DFT results

| formula | symmetry | case | theory | remark | result |
|---|---|---|---|---|---|
| Pd2AgTe4 (palladium silver telluride) | Fd-3m | Na-for-Ag substitution, 1 in 8 | PBEsol | doubtful | energy of substitution -0.55 eV |
| Sr3Zn3Al | P-1 | neutral Zn-on-Sr antisite (7-fold site), 28-atom cell, from the pure elements | TM | doubtful: it includes the strain energy of another functional's geometry | formation energy 1.20 eV |